We ran DFT-PBEsol on CaCd2In (Fm-3m) and found that its bulk modulus B_0 is 45 GPa.

We ran PET-OMAD-S (machine-learned potential) on CsRbS (R-3m) and found that its bulk modulus B_0 is 16 GPa.

When GeHfO3 (P21/m) is calculated with PET-OMAD-S (machine-learned potential), the bulk modulus B_0 is 94 GPa.

When HfScCu (P4/nmm) is calculated with DFT-PBEsol, the bulk modulus B_0 is 96 GPa.

When WAu4 (R-3m) is calculated with PET-OMat-S (machine-learned potential), the bulk modulus B_0 is 156 GPa.

When Na2YBiO4 (P2/m) is calculated with SevenNet-l3i5 (machine-learned potential), the bulk modulus B_0 is 74 GPa.

When Sr2TlInBr5Cl (P1) is calculated with MACE-MPA-0 (machine-learned potential), the bulk modulus B_0 is 16 GPa.

When HfRuAl2 (F-43m) is calculated with DFT-r2SCAN, the bulk modulus B_0 is 168 GPa.

When SrIrCuZn (R3m) is calculated with PET-MAD-S 1.6 (machine-learned potential), the bulk modulus B_0 is 72 GPa.

When BeCdHgZnS4 (Pm) is calculated with PET-MAD-S 1.6 (machine-learned potential), the bulk modulus B_0 is 70 GPa.

We ran DFT-PBEsol on InAlGaP2Sb (Cm) and found that its bulk modulus B_0 is 63 GPa.

We ran DFT-PBEsol on SrLi (P4/mmm) and found that its bulk modulus B_0 is 13 GPa.

We ran PET-OMAD-S (machine-learned potential) on KLaSeTe (R3m) and found that its bulk modulus B_0 is 29 GPa.

We ran DFT-r2SCAN on InNiSn (F-43m) and found that its bulk modulus B_0 is 96 GPa.

We ran PET-MAD-S 1.6 (machine-learned potential) on Hf4AuZnN2 (P-6m2) and found that its bulk modulus B_0 is 148 GPa.

When Ga7P2AsSb4 (R3m) is calculated with DFT-PBEsol, the bulk modulus B_0 is 60 GPa.

When YCuTeS (Cm) is calculated with PET-MAD-S 1.6 (machine-learned potential), the bulk modulus B_0 is 65 GPa.

When Pt3GeSe4Te4 (Cm) is calculated with rVV10, the bulk modulus B_0 is 50 GPa.

We ran rVV10 on Ir4Se3SF4 (R3m) and found that its bulk modulus B_0 is 57 GPa.

We ran DFT-PBEsol on Ti4GeC2P (P-6m2) and found that its bulk modulus B_0 is 180 GPa.

When K2PbHgCl6 (R3) is calculated with DFT-PBEsol, the bulk modulus B_0 is 27 GPa.

When Sc3Ag2Al (P-3m1) is calculated with PET-OMAD-S (machine-learned potential), the bulk modulus B_0 is 83 GPa.

When Sr2AsCl (R-3m) is calculated with SevenNet-l3i5 (machine-learned potential), the bulk modulus B_0 is 31 GPa.

When Ag2InSnSb2 (R3m) is calculated with DFT-HSE06, the bulk modulus B_0 is 59 GPa.